First-principles data

[r2SCAN] an O vacancy with added S near the interface of SiO2 on Si0.75Ge0.25(001) strained to Si, 0.3 Å into the Si0.75Ge0.25 from interface 1 (remark: one site in one model; shallow levels aren't counted): equilibrium defect charge state across the full band gap of Si0.75Ge0.25 = 0.00 e